Within r²SCAN + T-matrix and Boltzmann transport, La on Al's site in α-Al2O3 (R-3c) (neutral, La relaxed off the site, 1e20 defects/cm³, averaged over directions) (remark: this method missed its lab check; may not be converged in the phonon mesh) is found to have a reduction of the lattice thermal conductivity at 300 K of 34 % and an added thermal resistivity at 300 K of 13 m K/kW. Within B2GP-PLYP-D3(BJ)//ωB97X-D3(BJ), O⁻ production by DEA to gas-phase ReO2Br with ReOBr as the neutral fragment (remark: not checked against measurements) is found to have a thermochemical threshold energy at 0 K of 5.68 eV. Within B2GP-PLYP-D3(BJ)//ωB97X-D3(BJ), the gas-phase dissociative electron attachment e⁻ + MoO2(Me-amd) → MoO2 + Me-amd⁻ (Me-amd: N,N'-dimethylacetamidinato) (remark: not checked against measurements) is found to have a thermochemical threshold energy at 0 K of 3.52 eV. Within ωB97M-V//ωB97X-D3(BJ), the gas-phase dissociation SiEtF3⁺ → SiEtF2 + F⁺ (remark: not checked against measurements) is found to have a dissociation energy at 0 K of 13.68 eV. Within harmonic transition-state theory on rev-vdW-DF2, the decomposition of surface-bound CH3 to surface-bound CH2 and hydrogen adatom on Rh(111) (remark: this method missed its lab check on barriers) is found to have a log10 of the forward rate constant in s⁻¹ (200 °C) of 9.6, a log10 of the forward rate constant in s⁻¹ (300 °C) of 10.2, a log10 of the forward rate constant in s⁻¹ (400 °C) of 10.6 and a log10 of the backward rate constant in s⁻¹ (300 °C, per site at unit coverages) of 7.9. HNMe2 adsorbed on fluorinated rutile TiO2(110), with 5.2 terminal F and 5.2 bridging F per nm² (coverage 0.87 per nm², intact) was studied in r²SCAN+rVV10 (remark: the surface is metastable, as it has a lower form), where its shortest bond from adsorbate N to surface Ti equals 2.34 Å, its largest change in C-N bond length on adsorption equals 0.029 Å and its largest change in C-H bond length on adsorption equals -0.010 Å. NiPdTe (Pnma) (r2SCAN structure, axes b < c < a) was studied in LAK + Boltzmann transport with a constant mean free path (remark: the same calculation in r2SCAN missed its lab check), where its ordinary weak-field Hall coefficient at 295 K (negative if electron-like) (field along a) equals -2.95 ×10⁻¹⁰ m³/C, its ordinary weak-field Hall coefficient at 295 K (negative if electron-like) (field along b) equals -6.17 ×10⁻¹⁰ m³/C, its ordinary weak-field Hall coefficient at 295 K (negative if electron-like) (field along c) equals 1.01 ×10⁻¹⁰ m³/C and its ordinary weak-field Hall coefficient at 295 K (negative if electron-like) (averaged over directions) equals -2.70 ×10⁻¹⁰ m³/C. gaseous Ta(allyl)Cl4⁻ (doublet, anion of: (allyl)tetrachlorotantalum) was studied in ωB97X-D3(BJ), where its zero-point energy equals 2.052 eV. the reaction Ni(dmap)* → Ni(CH3N(CH2)CH2CH(CH3)O)* + H* on Ni(111) (dmap: 1-dimethylamino-2-propoxide) was studied in RPBE//rev-vdW-DF2 (remark: this method puts whole depositions too far uphill), where its reaction energy (each species adsorbed separately) equals 0.45 eV. gaseous HfI2 was studied in ωB97M-V//PBE0-D3(BJ) (remark: spin-contaminated), where its energy of the triplet relative to the singlet equals 40.1 kJ/mol. gaseous c-C4H6F2 (name: 1,1-difluorocyclobutane) was studied in ωB97M-V//ωB97X-D3(BJ), where its C 2p share of the orbital emptied by vertical ionization equals 59 %, its F 2p share of the orbital emptied by vertical ionization equals 26 %, its H 1s share of the orbital emptied by vertical ionization equals 10 % and its root-mean-square radius of the orbital emptied by vertical ionization equals 1.6 Å. Within PBEsol, an isolated Rh adatom on Cu(110) (remark: the same calculation in r2SCAN+rVV10 missed its lab check on barriers) is found to have a hopping diffusion barrier in the easiest direction of 0.439 eV, a hopping diffusion barrier in the second easiest direction of 2.184 eV and a barrier for exchange with a surface atom of 0.364 eV. Within r2SCAN, diffusion of the Ir vacancy along the metastable form of the coincidence interface of IrAl(110) with O-terminated α-quartz SiO2(0001) (matched at 10:6 surface cells, rotated by 0°, SiO2 strained by 1.4% and -0.6%) (remark: this method missed its lab check; an idealized interface; the clean interface may be only metastable) is found to have a segregation energy from the same defect in bulk IrAl (negative if bound) of -0.99 eV. Within LDA, magnesium- and tantalum-codoped wurtzite AlN, with 4.17% and 2.08% of cation sites occupied, respectively (stress-free, one quasi-random Al45Mg2TaN48 cell, uniform polarization reversal through the layered hexagonal structure) (remark: not checked against measurements) is found to have a switching barrier of 161.8 meV per formula unit, an energy of the reversed state relative to the start, with the dopants left in place of 1.2 meV per formula unit and a spontaneous polarization (half the charge switched along c) of 133.3 μC/cm². Within transition-state theory on optB88-vdW//r²SCAN+rVV10, the reaction [C4H12NSi]* + Ru(tmm)(CO)3 → [C4H12NSi]Ru(tmm)(CO)2* + CO (Ru(tmm)(CO)3 = tricarbonyl(trimethylenemethane)ruthenium) at a full inhibitor layer of bis(dimethylamino)dimethylsilane (bound by SiMe2(NMe2)2 + H* → SiC4H12N* + C2H7N; 1.7 per nm²) on amorphous HfO2 with 6.7 OH per 100 Å² of surface (1.19 nm² cell, gas at 10 Pa) (remark: not checked against measurements; an unconfirmed saddle; one patch of a glass that a learned potential made; with estimated vibrations) is found to have a log10 of the net rate per site in s⁻¹, ignoring competing reactions (150 °C) of -16.4, a log10 of the net rate per site in s⁻¹, ignoring competing reactions (250 °C) of -13.4 and a log10 of the net rate per site in s⁻¹, ignoring competing reactions (350 °C) of -11.3. Within rev-vdW-DF2//r²SCAN+rVV10, the reaction O-[C6H15Si]* + Ru(EtCp)2 → O-Ru(EtCp)* + [C6H15Si]EtCp (Ru(EtCp)2 = bis(ethylcyclopentadienyl)ruthenium) at a full inhibitor layer of butyl(dimethylamino)dimethylsilane (bound by SiMe2(nBu)(NMe2) + H* → SiC6H15* + C2H7N; 0.7 per nm²) on SiOCH model surface of methylated a-SiO2 (2.8 Si-CH3/nm², 1.4 OH/nm²) (1.45 nm² cell) (remark: not checked against measurements; one patch of a glass that a learned potential made; the slab may have a lower form) is found to have a reaction energy (from the separated reactants to the adsorbed products) of 2.47 eV and a reaction energy (from the separated reactants to the separated products) of 3.47 eV. Within LAK ΔSCF on r²SCAN geometries, an O atom (neighbours Zn at 1.95 Å (which has 4 O), Ga at 1.96 Å (5 O), Zn at 2.05 Å (5 O), In at 2.13 Å (5 O); 2.54 Å from the defect) at interstitial H (charge -1; as H on metal; nearest metals Zn at 1.7 Å, In at 1.8 Å, Ga at 2.9 Å, Zn at 3.0 Å and In at 3.2 Å) in InGaZnO4 with an amorphous structure (remark: not checked against measurements; a learned potential made the glass; usually not the lowest form at this charge; includes a lasting rearrangement of the glass; without the cell's charged background, about 0.2 eV higher per unit of positive charge) is found to have a core-level O 1s binding-energy shift (relative to its element's mean in the defect-free film) of -0.63 eV. Within optB88-vdW//r²SCAN+rVV10, the reaction [C4H10N]H* + HfCp(NMe2)3 → [C4H10N]Hf(C5H5)(NMe2)2* + HNMe2 (HfCp(NMe2)3 = (cyclopentadienyl)tris(dimethylamido)hafnium) at a full inhibitor layer of butylamine (bound by BuNH2 → C4H11N*; 1.7 per nm²) on amorphous Si3N4 with 4.3 NH2 and 4.3 NH per nm² (1.16 nm² cell) (remark: not checked against measurements; a product has no bond to the surface, and might desorb; its edge-sharing tetrahedra may be unusually reactive; one patch of a glass that a learned potential made; other bonds change too; the slab has a lower form) is found to have a reaction energy (from the separated reactants to the adsorbed products) of -0.94 eV and a reaction energy (from the separated reactants to the separated products) of -0.48 eV. The recoil ejection of SiH from the surface of Si0.5Ge0.5(100)-(2×1), with one H on each dimer atom (kick 25° from the outward normal at a random open azimuth to the group SiH as a whole, which has 3 Si-Ge bonds to the surface and whose Si lies 1.47 Å below the highest atom, 1.22 nm² cell at 0 K, one trajectory after a recoil of 8.095 eV) was studied in r²SCAN molecular dynamics, where its kinetic energy of the SiH along the normal (at 138.88 fs) equals 0.23 eV and its kinetic energy of the SiH along the normal (at 178.57 fs) equals 0.19 eV. Within transition-state theory on rev-vdW-DF2//r²SCAN+rVV10, tricarbonyl(2,3-dimethylbutadiene)ruthenium adsorbed on a full inhibitor layer of 3-hexyne (bound by hexyne → C6H9* + ½ H2; 2.8 per nm²), less one molecule per cell, on bare TiN(100) (1.78 nm² cell) (remark: not checked against measurements; its electronic state is in doubt; the adsorbed precursor has a lower state, perhaps behind a barrier; with estimated vibrations) is found to have a log10 of the rate constant of molecular desorption in s⁻¹ (150 °C) of 11.3. Within r²SCAN ΔSCF, a substitutional Ta impurity at the In site (TaIn) in bixbyite diindium trioxide (charge +2, on the In site with 6 O at 2.13 to 2.23 Å, atom: O with 1 Ta at 1.97 Å and 3 In at 2.25 to 2.37 Å, 2.0 Å from the defect) (remark: such values missed their lab check) is found to have a core-level O 1s binding-energy shift (relative to the perfect crystal) of 1.26 eV, an initial-state part of the O 1s shift (relative to the perfect crystal) of 1.24 eV and a final-state (screening) part of the O 1s shift (relative to the perfect crystal) of 0.02 eV. Within LAK + Landauer transport, carbon at the (110) twist boundary (Σ3) of bcc molybdenum (interstitial, 1.19 solute atoms per nm²) (remark: the same calculation in r2SCAN missed its lab check on pure metals' clean boundaries; may not be converged) is found to have a specific resistance added to the clean boundary's of 0.043 fΩ m², a specific resistance of 0.835 fΩ m², a mean electron reflection probability of 48.1 % and a Landauer conductance per area of 0.5765 ×10¹⁵ S/m². the gas-phase reaction RuCl2 → RuCl + Cl was studied in a collision-limit estimate on ωB97M(2)//PBE0-D3(BJ) (remark: not checked against measurements; spin-orbit coupling is treated only roughly), where its log10 of an upper bound on the high-pressure rate constant in s⁻¹ (200 °C) equals -27.4, its log10 of an upper bound on the high-pressure rate constant in s⁻¹ (300 °C) equals -19.7 and its log10 of an upper bound on the high-pressure rate constant in s⁻¹ (400 °C) equals -14.3. A Si interstitial (Si_i) in elemental silicon-I (charge +1, spin 1/2, about C3v symmetry, nucleus: Si with 4 Si at 2.35 to 2.38 Å, 3.06 Å from the atom with the most spin, mean of 3 alike) was studied in r²SCAN on HSE06 geometries (remark: this charge is never the stable one), where its net spin on the atom (in its Voronoi cell) equals 0.019 electrons. gaseous FNO2 (name: nitryl fluoride) was studied in binary-encounter-Bethe (BEB) theory on Hartree-Fock orbitals with an ωB97M-V threshold (remark: not checked against measurements), where its total electron-impact ionization cross section at 15 eV equals 0.0587 Å², its total electron-impact ionization cross section at 20 eV equals 0.516 Å², its total electron-impact ionization cross section at 30 eV equals 1.81 Å², its total electron-impact ionization cross section at 50 eV equals 3.47 Å², its total electron-impact ionization cross section at 70 eV equals 4.23 Å² and its total electron-impact ionization cross section at 100 eV equals 4.62 Å². One N2 molecule in amorphous-phase Si4O5N2 (at one cell's bottleneck, in a ring of 7 Si, 3 N and 4 O atoms, centred 2.13 Å from the nearest atom of the undisturbed glass, closest contact N to O 2.53 Å) was studied in r²SCAN+rVV10 (remark: a learned potential made the glass), where its length of the hop over the barrier equals 6.9 Å, its largest net move of an atom of the glass in the hop over the barrier equals 0.2 Å, its barrier of that single hop from its shallower side (at coarser settings) equals 0.86 eV and its barrier of that single hop from its deeper side (at coarser settings) equals 1.14 eV. an isolated neutral Sn–Lu atom pair (lowest electronic state found, head-on collision, by centre-of-mass energy) was studied in scalar-relativistic ωB97M-V (remark: not checked against measurements), where its distance of closest approach (at 1000 eV) equals 0.731 Å and its distance of closest approach (at 3000 eV) equals 0.538 Å. Within PBEsol, the Cu_W substitutional defect at the (114) symmetric [1-10]-tilt grain boundary in C11b WSi2 (one solute atom per 0.82 nm²) (remark: not checked against measurements) is found to have a Rice-Wang change in the work of separation per solute atom (negative if embrittling) (solute at its most stable site on either fracture surface) of -1.25 eV. The N–H complex (N_i–H_i) in 4H-carborundum (No. 186) (in its lowest form at each charge) was studied in HSE06 (remark: not checked against measurements), where its change in formation energy at a hydrostatic volume change of -1.5% (charge 0) equals 276 meV, its change in formation energy at a hydrostatic volume change of +1.5% (charge 0) equals -267 meV, its change in formation energy at -2% biaxial strain in the (001) plane (charge 0) equals 770 meV, its change in formation energy at +2% biaxial strain in the (001) plane (charge 0) equals -719 meV, its change in formation energy at -1% strain under uniaxial stress along [100] in the most favourable orientation (charge 0) equals 29 meV and its change in formation energy at +1% strain under uniaxial stress along [100] in the most favourable orientation (charge 0) equals -204 meV. Within scalar-relativistic r²SCAN, an isolated neutral Sb–Hg atom pair (lowest electronic state found, relative to the separate atoms) (remark: not checked against measurements) is found to have an interaction energy (1.5 Å apart) of 39.98 eV, an interaction energy (1.6 Å apart) of 26.14 eV, an interaction energy (1.8 Å apart) of 11.07 eV, an interaction energy (2 Å apart) of 4.556 eV, an interaction energy (2.2 Å apart) of 1.829 eV and an interaction energy (2.4 Å apart) of 0.691 eV. The band of the wag of SH2 bonded to Zn (the lower in wavenumber of 2 such; 3 modes per cell) on zinc-blende ZnS(110), with one H2S for each top Zn, a third of them split into SH and H (1.2 nm² cell) was studied in PBEsol (remark: not checked against measurements), where its infrared intensity (per cell, field normal to the surface) equals 8.7 km/mol. A Ga atom (neighbours O at 1.82, 1.83 and 1.85 Å; H at 1.63 Å; nearest metal Ga at 3.23 Å; 1.63 Å from the defect) at an O vacancy holding one H (charge +1; as H on metal; the missing O was bonded to 3 In and 1 Ga; nearest metals Ga at 1.7 Å, In at 2.2 Å, In at 2.5 Å, Ga at 3.3 Å and In at 3.4 Å) in indium gallium oxide (amorphous, 3 In per 1 Ga) was studied in r2SCAN (remark: not checked against measurements; a learned potential made the glass; without the cell's charged background, about 0.2 eV higher per unit of positive charge; with the core hole its sign may differ), where its initial-state Ga 1s binding-energy shift (relative to its element's mean in the defect-free film) equals 0.58 eV and its initial-state Ga 1s binding-energy shift (relative to the same atom without the defect) equals 0.47 eV.